(2×1)-reconstructed Si0.5Ge0.5(100) with each dimer atom capped by a single H, C atom (in C2H5O2; bonded to H, 2 O and C) of reacted acetic acid (turned into C2H5O2 (with H from the slab, on Si)), coverage 0.82 × 10¹⁴ cm⁻² by r2SCAN ΔSCF on r2SCAN+rVV10 geometries (remark: one random arrangement of the alloy; other products may be lower) => core-level C 1s binding energy (from the vacuum level of the adsorbate-free surface, calibrated to one measured line) 292.58 eV
dried amorphous SiO2 surface exposing strained Si sites (free OH density 1.4 nm⁻²), reaction Mo(CO)6 → Mo(CO)5* + CO, in-plane cell area 1.45 nm² by r2SCAN+rVV10 (remark: one patch of a glass that a learned potential made; the slab has a lower form) => Bader charge of the reacting O atom at the transition state -1.46 e, Bader charge of the reacting Mo atom at the transition state 1.42 e, Bader charge of the reacting C atom at the transition state 1.11 e
bare Mo(110), surface Mo atom (bonded to 10 Mo, and to Mo and Cl of the adsorbate; level with the adsorbate-free surface's top heavy atom; one of 3 alike) beside the adsorbed product of the step MoCl4* → MoCl3* + Cl* (earlier: MoCl5 dissociates at its bond to Cl), coverage 0.89 per nm² by r2SCAN+rVV10 (remark: the product may have lower forms) => shortest bond length Mo-Mo 2.66 Å, longest bond length Mo-Mo 3.20 Å, bond length Mo-Mo (to the adsorbate) 2.51 Å, bond length Mo-Cl (to the adsorbate) 2.54 Å
Ir(EtCp)(cod) adsorbed on Ir(211), cod: 1,5-cyclooctadiene by r2SCAN+rVV10//rev-vdW-DF2 (remark: the same calculation in rev-vdW-DF2 missed its lab check) => adsorption energy (negative if bound) -5.14 eV, formation energy (against Ir(s), CH4(g) and H2(g)) 12.13 eV
rutile TiO2, (100) film strained 25% of the way to the lattice of SnO2, space group Pnn2, the ideal rutile cell's axes by r2SCAN+rVV10 (remark: not checked against measurements; functionals disagree on how polar it is; undoped rutile TiO2 comes out much too soft) => mean polar displacement of Ti along a 0.000 Å, mean polar displacement of Ti along b 0.000 Å, mean polar displacement of Ti along c 0.070 Å
monoclinic HfO2 [P2_1/c], C_O-Va_O associate, charge -1, spin 1/2, on the O site with 4 Hf at a mean 2.20 Å and the O site with 3 Hf at a mean 2.08 Å, about C1 symmetry, nucleus: Hf with 6 O at 2.09 to 2.29 Å and 1 C at 2.17 Å, 6.12 Å from the atom with the most spin by HSE06 hybrid DFT (remark: hardly checked against measurements for such a metal; the orbital term is left out, and may be large; the isotropic part lacks core polarization) => principal ¹⁷⁷Hf hyperfine value (smallest in size) 26.5 MHz, principal ¹⁷⁷Hf hyperfine value (middle in size) 27.3 MHz, principal ¹⁷⁷Hf hyperfine value (largest in size) 30.9 MHz
monoclinic Ga2O3, point defect Ni_Ga, 6-coordinate Ga site, mean Ga–O bond length 2.00 Å, spin-only moments 0 μB (charge +1) and 1 μB (charge 0) by r2SCAN meta-GGA (remark: such values missed their lab check) => emission width at 0 K (electron capture at charge +1) 0.52 eV
low-density non-crystalline InGaZnO4 (mass density 5.53 g/cm³), O atom (bonded to 3 In and 1 Zn; 3.33 Å from the defect) at interstitial H (charge -1; as H on metal; nearest metals In at 1.8 Å, In at 2.0 Å, In at 3.3 Å, Zn at 3.4 Å and Ga at 3.4 Å) by r2SCAN meta-GGA (remark: not checked against measurements; a learned potential made the glass; usually not the lowest form at this charge; without the cell's charged background, about 0.2 eV higher per unit of positive charge; with the core hole its sign may differ) => initial-state O 1s binding-energy shift (relative to its element's mean in the defect-free film) 0.09 eV, initial-state O 1s binding-energy shift (relative to the same atom without the defect) -0.09 eV